We ran r²SCAN on Ag4Ca2Ga3Mg (P-4m2) and found that its volume-specific absorption cross-section σ_abs/V of a small sphere in H₂O (400–700 nm) is 32 μm²/μm³ and its volume-specific absorption cross-section σ_abs/V of a small sphere in H₂O (700–1350 nm) is 3.2 μm²/μm³.

When AlCaPd4Sn2 (R-3m) is calculated with r²SCAN, the volume-specific absorption cross-section σ_abs/V of a small sphere in H₂O (400–700 nm) is 30 μm²/μm³ and the volume-specific absorption cross-section σ_abs/V of a small sphere in H₂O (700–1350 nm) is 5.2 μm²/μm³.